DFT results

Compound  Space group  Case  Method  Remark  Result
the first transition state in the aqueous cleavage of the Si-O bond of Si(OH)3-OC2H5 (a cluster model of deposited SiO2) by F⁻  -  3 further explicit waters, etchant at 1 mol/L, associative path; at this point: Si-F forms  ωB97M-V/SMD//B3LYP-D4  -  Si–O(leaving group) Wiberg bond index 0.63; IAO net charge q(Si) of the central atom 1.89 e; leaving-oxygen IAO charge -0.79 e; WBI(Si–F, forming) 0.25
the reaction SiHCl* → SiCl* + H* on Co(0001)  -  -  RPBE//rev-vdW-DF2  the path may rise further; only an estimate, as no saddle converged; further bonds break past the saddle  barrier height from the adsorbed reactant to the transition state 0.42 eV
4H-SiC(11-20)/SiO$_{2}$ interface structure  -  interstitial C (charge +2; 3.9 Å into the amorphous SiO2 from the interface; nearest its centre are C at 0.0 Å, O at 1.2 Å and O at 1.4 Å) in a stack  PBEsol on HSE06 geometries  atoms' shifts narrowly missed their lab check; one small model of the interface; includes a wider rearrangement of the stack; not converged with the cell's size  initial-state shift in the 1s binding energy of one oxygen atom caused by the defect centered 1.2 Å away 0.27 eV; initial-state shift in the 1s binding energy of one oxygen atom caused by the defect centered 1.4 Å away 1.06 eV; initial-state shift in the 2p binding energy of one silicon atom caused by the defect centered 1.9 Å away -0.05 eV; initial-state shift in the 2p binding energy of one silicon atom caused by the defect centered 2.5 Å away 0.60 eV; initial-state O 1s core-level shift (CLS) in binding energy due to the defect for a single atom at 2.8 Å from its centre (lower in value of 2 inequivalent sites there) 0.22 eV; initial-state O 1s BE shift due to the defect for the atom with the higher of 2 distinct values 2.8 Å from its center 0.41 eV
amorphous multicomponent oxide with In, Ga and Zn cations in a mole ratio of 4:2:3  -  In atom (bonded to 6 O; 3.49 Å from the defect) at an O vacancy holding one H (charge -1; as H on metal; the missing O was bonded to 2 In and 1 Ga; nearest metals In at 1.9 Å, In at 2.1 Å, Ga at 2.9 Å, In at 3.1 Å and Ga at 3.2 Å)  LAK on r²SCAN geometries  such values missed their lab check, which had only other elements; a learned potential made the glass; it may ionize in a larger cell; metals trap two of the electrons, and in HSE06 such forms are almost never as stable as charge +1; includes a lasting rearrangement of the glass  ¹¹⁵In C_Q -115 MHz
monoclinic HfZrO$_{4}$  Pc  substitutional Cu impurity at the Hf site (Cu$_{Hf}$), polar orthorhombic phase, Hf and Zr in alternate (001) planes, charge +1, spin 2, about C1 symmetry, nucleus: O with 2 Zr at 2.11 to 2.23 Å, 1 Hf at 2.21 Å and 1 Cu at 2.22 Å, 2.22 Å from the atom with the most spin  DD-PBE0 on HSE06 geometries  this charge is never the stable one; a lower, rearranged state exists  ¹⁷O A$_{iso}$ -6.28 MHz; b(¹⁷O) in A∥ = a + 2b -3.80 MHz; eQV_zz/h at the ¹⁷O nucleus -1.67 MHz; spin-up minus spin-down electron count in the atom's Voronoi cell 0.092 electrons
adsorption system of NF$_{3}$ on hydroxylated TiO$_{2}$(001) (anatase), 4.7 terminal OH nm^-2  -  adsorbed as the whole molecule, 0.78 per square nanometre  r²SCAN+rVV10  the real surface's reconstruction is left out; at best metastable, as a reacted form is lower in r2SCAN+rVV10  minimum nonbonded F(ads)···Ti(surf) distance 3.43 Å; maximum adsorption-induced F–N bond length change 0.020 Å
adsorbate-free (-111) face of monoclinic-phase HfO$_{2}$  -  band of the rock of CH3 bonded to Si (mixed with the antisymmetric Si-C stretch of CH3 bonded to Si; the 3rd highest in wavenumber of 3 such; 3 modes per cell) at the reacting site after the step SiMe3(NMe2) → SiMe3* + NMe2*, in-plane cell area of 1.3 nm²  r²SCAN+rVV10  such values missed their lab check in r2SCAN+rVV10; the product may have lower forms  harmonic wave number of the lowest-energy mode in the band 656 cm⁻¹; ω$_{harm}$ (highest mode of the band) 689 cm⁻¹
the reaction CH2C* → CHC* + H* on Pt(111)  -  -  harmonic transition-state theory on rev-vdW-DF2  this method missed its lab check on barriers  200 °C forward rate constant, log10(k/s⁻¹) -0.7; 300 °C forward rate constant, log10(k/s⁻¹) 1.8; 400 °C forward rate constant, log10(k/s⁻¹) 3.6; 300 °C reverse rate constant per site at unit coverages, log10(k/s⁻¹) 7.4
clean (0001) surface of ruthenium  -  reaction Ru(dmbd)(CO)3 → C9H9O3Ru* + H* (by C-H scission; Ru(dmbd)(CO)3 = tricarbonyl(2,3-dimethylbutadiene)ruthenium) at a full inhibitor layer of butanal (bound by butanal → C4H7O* + ½ H2; 3.8 per nm²), A = 1.57 nm² per cell  rev-vdW-DF2//r²SCAN+rVV10  not checked against measurements; a product has no bond to the surface, and might desorb; the inhibitors move aside, over an unknown barrier  ΔE$_{rxn}$ (separated reactants → adsorbed products) 0.69 eV
SiC  P63mc  O on C's site at the Si core of the basal 90° Shockley partial, 4H polytype, Burgers vector 1/3⟨1-100⟩, line along ⟨11-20⟩, glide plane (0001), core structure: glide set, with the double-period reconstruction, one defect per 12.3 Å of line  r²SCAN  -  d$_{NN}$(O) at the dislocation core, q = 0 1.7 Å; q_Löwdin(O) at the dislocation core, defect charge q = 0 -0.74 e; distance r from the core center, most stable site, charge state 0 1.0 Å; excess Voronoi volume, in the undecorated dislocation core, of the lowest-energy site for defect charge 0 2.7 %
Re on Al(100) in pseudomorphic registry  -  2 ML film  r²SCAN+rVV10  -  work function Φ 4.44 eV; shortest bond from the contact layer to a substrate Al atom 2.71 Å; surface-layer spin moment per atom, magnitude, from Hirshfeld analysis 0.00 μ_B; ε$_{d}$ − E$_{F}$ (top layer) -0.67 eV
amorphous In-Zn oxide (In:Zn = 1:2)  -  In atom (bonded to 6 O; 2.58 Å from the defect) at interstitial H (charge -1; as a hydroxyl; nearest metals Zn at 2.4 Å, Zn at 2.5 Å, In at 2.6 Å, In at 2.6 Å and In at 2.8 Å)  r²SCAN  not checked against measurements; a learned potential made the glass; it may ionize in a larger cell; metals trap two of the electrons, and in HSE06 such forms are almost never as stable as charge +1; includes a lasting rearrangement of the glass; without the cell's charged background, about 0.2 eV higher per unit of positive charge; with the core hole its sign may differ  initial-state In 1s core-level binding energy shift relative to the In average in the defect-free film -0.21 eV; initial-state ΔBE(In 1s) vs. the same atom without the defect -0.24 eV
non-crystalline InGaZnO$_{4}$ with 6.9 surface OH per nm²  -  reaction O-Ta(NtBu)(NEt2)2* + H2O → O-Ta(NtBu)(NEt2)(OH)* + HNEt2 (co-reactant's ligand exchange; following O-H* + Ta(NtBu)(NEt2)3 → O-Ta(NtBu)(NEt2)2* + HNEt2; the grafted Ta is bonded to two O of the surface), A = 1.16 nm² per surface cell  transition-state theory on ωB97M-V//r²SCAN+rVV10  r2SCAN+rVV10 missed its lab check on barriers; a higher saddle may lie on the way; one patch of a glass that a learned potential made; the reference surface relaxed to a lower form  lg(k/s⁻¹), adsorbed state → TS, at 400 °C 6.8
Y dopant on the Hf site at the 180° (010) domain wall in orthorhombic Pca2_1 HfO$_{2}$  -  tetragonal order parameter of opposite sign on the two sides, polar layers in registry, local Pbca stacking, charge q = -1, defect at (0, 0, 0) referred to the nonpolar parent cell, 53 Å² of wall per defect  LDA on r²SCAN+rVV10 geometries  not checked against measurements; uncorrected for its images' field, which can attract the wall  binding energy of the defect to the domain wall, positive for attraction 0.037 eV; magnitude of the energy change of the defect from one domain to the other 0.000 eV
amorphous multicomponent oxide with In, Ga and Zn cations in a mole ratio of 2:1:3  -  O atom (bonded to 2 In and 2 Zn; 2.98 Å from the defect) at an O vacancy (charge +2; the missing O was bonded to 2 In, 1 Ga and 1 Zn; nearest metals In at 2.4 Å, In at 2.5 Å, Zn at 2.6 Å, Ga at 2.8 Å and Zn at 2.9 Å)  r²SCAN  such values missed their lab check; a learned potential made the glass  electric quadrupole coupling constant C_Q of the O-17 nucleus -3.06 MHz; EFG tensor asymmetry 0.88
cubic Cu  Fm-3m  constant hydrostatic P = 8 GPa, tension ∥ [100], other σ$_{ij}$ relaxed, σ and ε referenced to the state under P alone  r²SCAN  -  [010] lateral strain at a longitudinal tensile strain of 1% -0.4 %; [010] lateral strain at a longitudinal tensile strain of 2.5% -1.0 %; [010] lateral strain at a longitudinal tensile strain of 5% -1.9 %; [010] lateral strain at a longitudinal tensile strain of 7.5% -2.7 %
fluorinated α-Al$_{2}$O$_{3}$ (0001) surface with an F coverage of 15.3 nm⁻²  -  reaction Al* + F* + C2H6(g) → Al(C2H5)* + HF(g) at a top Al atom (originally bonded to 3 O and 3 F), surface area of 1.37 nm² per cell  HSE06-D3(BJ)//r²SCAN+rVV10  not checked against measurements  energy change on ligand uptake 3.04 eV
cubic Y$_{2}$O$_{3}$  -  vacant Y site (Va$_{Y}$), global-minimum configuration found for each charge state  HSE  the supercell may bias an open shell's anisotropy; not checked against measurements  change in defect formation energy at -1.5% volumetric strain under hydrostatic deformation, charge state 0 62 meV; change in defect formation energy at +1.5% volumetric strain under hydrostatic deformation, charge state 0 -80 meV; formation energy relative to the unstrained crystal at -2% biaxial strain in the (001) plane, most stable orientation, defect charge 0 -74 meV; formation energy relative to the unstrained crystal at +2% biaxial strain in the (001) plane, most stable orientation, defect charge 0 -265 meV; change in defect formation energy at -1% strain under uniaxial stress along [110] for charge state 0, most favorable orientation -87 meV; change in defect formation energy at +1% strain under uniaxial stress along [110] for charge state 0, most favorable orientation -78 meV
the second transition state in the aqueous cleavage of the Sn-O bond of Sn(OH)3-OGa(OH)2(H2O) (a cluster model of an oxide of In, Ga, Zn or Sn, such as IGZO or ITO) by oxalic acid  -  3 further explicit waters, etchant at 1 mol/L, a path on which the metal first binds the new group; at this point: Sn-O forms  B3LYP-D4/C-PCM  -  Sn(central)–O(leaving) bond length 2.070 Å; imaginary frequency (absolute value) 66 cm⁻¹; length of the forming Sn–O bond 3.072 Å; angle of the bond being formed to the leaving-group bond 55 °
C40 MoSi$_{2}$  -  substitutional Te impurity at the Si site (Te$_{Si}$)  HSE  this charge state isn't settled  d$_{min}$(Te–Mo), q = +2 2.61 Å; Te displacement from the ideal lattice site, charge state +2 0.02 Å; d$_{min}$(Te–Mo), q = 0 2.65 Å; Te displacement from the ideal lattice site, charge state 0 0.03 Å
aqueous cleavage of the Si-O bond of SiF2-O in the ring SiF2O(SiH2O) (a cluster model of strained SiO2) by F⁻  -  with 3 extra explicit water molecules and 1 M etchant, via an associative route  r²SCAN-D4/SMD//B3LYP-D4  this method missed its lab check  G(reactant complex) − G(separated reactants) at 25 °C 36.4 kJ/mol; Gibbs free energy change for forming the intermediate adduct from the separated reactants at 25 °C -74.2 kJ/mol; G(TS2) − G(separated reactants) for the Si–O bond-breaking step at 25 °C -61.4 kJ/mol; ΔG of the product complex vs. separated reactants (25 °C) -141.8 kJ/mol
reaction Rh(acac)* + H* → Rh* + Hacac* on Si-terminated MnP-type RhSi(011) (axes b < a < c)  -  Hacac: acetylacetone (enol), acac: acetylacetonate  r²SCAN+rVV10//rev-vdW-DF2  the same calculation in rev-vdW-DF2 missed its lab check; the saddle is only one stage's, and another may be higher; the barrier may be far too high, as the path may not begin at the reactant's lowest pose; DFT didn't follow the whole path  E$_{TS}$ − E$_{IS}$, with the reactants adsorbed separately as the initial state 1.93 eV
gaseous Co(allyl)(CO)  -  name: (allyl)(carbonyl)cobalt  B2GP-PLYP-D3(BJ)//ωB97X-D3(BJ)  not checked against measurements; spin-contaminated  adiabatic electron affinity EA_ad 0.76 eV
alpha-quartz SiO$_{2}$  P3$_{2}$21  P–N defect pair (P$_{Si}$–N$_{O}$), global-minimum configuration found for each charge state  HSE  not checked against measurements  (+/0) thermodynamic transition level above the valence band edge 1.63 eV; pressure dependence of the (+1/0) level above E$_{V}$, d(E$_{T}$ − E$_{V}$)/dP 27 meV/GPa; pressure coefficient of E$_{C}$ − ε(+1/0) 78 meV/GPa
cubic Nb  Im-3m  (112)[-1-11] shear loading, all other σ$_{ij}$ = 0  r²SCAN  the structure may change to another form before the highest stress  ε$_{⊥}$ (normal to the slip plane) at shear strain γ = 14% -1.3 %; ε$_{⊥}$ (normal to the slip plane) at shear strain γ = 17.5% -0.7 %; ε$_{⊥}$ (normal to the slip plane) at shear strain γ = 21% -0.1 %; ε$_{⊥}$ (normal to the slip plane) at shear strain γ = 22.8% 0.2 %; ε$_{⊥}$ (normal to the slip plane) at shear strain γ = 24.5% 0.5 %
otherwise H-covered Si(001) with a (2×1) reconstruction  -  reaction SiH4(g) → SiH3* + H* (dissociative adsorption) at neighbouring atoms of two dimers in one row (bare Si and bare Si), A = 2.36 nm² per surface cell  transition-state theory on rev-vdW-DF2//r²SCAN+rVV10  r2SCAN+rVV10 missed its lab check on barriers; the saddle may be that of another motion  log10 of the gas-surface reaction rate in s⁻¹ per free site at a reactant gas pressure of 1 Torr and 600 °C 4.8; log10 of the gas-surface reaction rate in s⁻¹ per free site at a reactant gas pressure of 1 Torr and 800 °C 4.6; log10 of the gas-surface reaction rate in s⁻¹ per free site at a reactant gas pressure of 1 Torr and 1000 °C 4.5
Br–Bi pair (neutral atoms, isolated)  -  ΔE = E$_{pair}$ − ΣE_atom, lowest electronic state identified  scalar-relativistic LDA  not checked against measurements; lacks spin-orbit coupling, which matters here  interatomic potential at 1.1 Å 167.2 eV; interatomic potential at 1.2 Å 110.0 eV; interatomic potential at 1.3 Å 73.09 eV; interatomic potential at 1.4 Å 48.45 eV; interatomic potential at 1.5 Å 31.67 eV; interatomic potential at 1.6 Å 20.12 eV
an adatom of H on free-standing monolayer 1T-PtSe2  -  -  HSE  such values missed their lab check  (+/0) thermodynamic transition level above the valence band edge 0.75 eV; (+/0) thermodynamic transition level below the conduction band edge 1.23 eV; (+1/0) charge transition level relative to the vacuum level -5.39 eV; (0/-) thermodynamic transition level above the valence band edge 1.70 eV; (0/-) thermodynamic transition level below the conduction band edge 0.28 eV; (0/-1) charge transition level relative to the vacuum level -4.44 eV
gaseous Ni(O)H  -  name: hydridooxonickel  PBE0-D3(BJ)//ωB97X-D3(BJ)  not checked against measurements; a ground state's spin is unsure  ionisation energy (vertical) 10.73 eV; adiabatic ionization energy (rearranged cation) 6.44 eV; vertical electron affinity (VEA) 2.48 eV; adiabatic electron affinity EA_ad 2.59 eV
gaseous ZrF4  -  -  PBE0-D3(BJ)  -  static dipole moment 0.01 D; orbital energy of the HOMO, ε$_{HOMO}$ -12.21 eV; calculated frontier orbital energy gap 10.99 eV; ZPVE 21.3 kJ/mol; S°(298 K) 322 J/(mol K)
Ga$_{2}$O$_{3}$ in the amorphous phase  -  Ga atom (neighbours O at 1.88, 1.89, 1.95, 1.95 and 2.07 Å; nearest metal Ga at 2.84 Å; 4.44 Å from the defect) at an O vacancy holding one H (charge 0; as H on metal; the missing O was bonded to 3 Ga; nearest metals Ga at 1.9 Å, Ga at 2.0 Å, Ga at 3.0 Å, Ga at 3.0 Å and Ga at 3.0 Å)  HSE06 on r²SCAN geometries  a learned potential made the glass; this form is never the stable one in HSE06  s-orbital spin population in the atom's PAW sphere 0.004 electrons; p component of the local spin magnetization in the PAW sphere 0.003 electrons; d-orbital spin population in the atom's PAW sphere 0.001 electrons
the gas-phase reaction Zr(N(CH3)2)3Cp → Zr(N(CH3)2)2Cp + N(CH3)2  -  -  a collision-limit estimate on r²SCAN-D4//PBE0-D3(BJ) with Lindemann falloff  not checked against measurements  log10(k$_{max}$ / s⁻¹) at 300 °C in 100 Pa N$_{2}$, with k$_{max}$ an upper bound on the rate constant -9.5